Compound & Symmetry & Case & Theory & Volume [Å³ per atom] \\
\hline
AgHgInTe3 & Cm & - & GGA-PBEsol & 33.6 \\
ordered NaRbTe$_{0.5}$Se$_{0.5}$ & Imma & - & GGA-PBEsol & 36.4 \\
Al1 C3 Nb4 & P6$_3$/mmc & - & MACE-MPA-0 (machine-learned potential) & 13.1 \\
SrTlO6I & P312 & -3% uniaxial strain along [1-100] & PET-OMAD-S+D3(BJ) (machine-learned potential) & 15.1 \\